r²SCAN run on monoclinic Cu27Se16 (Pm), (010) surface plane finished: surface energy γ = 0.31 J/m²